DFT results

C28H40B2N8Ni [P-1, triclinic] | HSE06 | calculated bandgap energy: 4.67 eV
Cs3DyPm2Se6 [C2/m, monoclinic] | HSE06 (remark: 4f levels left out) | calculated bandgap energy: 2.56 eV
F5NaPu [P-1, triclinic] | HSE06 | calculated bandgap energy: 3.35 eV
OPtZr6 [P-1, triclinic] | r2SCAN | calculated bandgap energy: 0.00 eV
CoNbSi [P4/nmm, tetragonal] | HSE06 | calculated bandgap energy: 0.00 eV
CuS4Sc2Tl [Cmcm, orthorhombic] | HSE06 | calculated bandgap energy: 1.27 eV
Ag5SbS4 [Immm] | HSE06 | calculated bandgap energy: 0.44 eV; vs observed: Ag5SbS4 (stephanite, Cmc21): band gap = 1.6 eV
HgKSe2Tl [Pccm, orthorhombic] | HSE06 | calculated bandgap energy: 2.21 eV
Na2MoO2F4·H2O [P212121, orthorhombic] | HSE06 | calculated bandgap energy: 5.35 eV
CuInTi2 [P4/mmm, tetragonal] | r2SCAN | calculated bandgap energy: 0.00 eV
La2(HPO3)3·H2O [C2/c, monoclinic] | r2SCAN | calculated bandgap energy: 5.44 eV
RhBrCl2 [C2/m] | HSE06 | calculated bandgap energy: 2.69 eV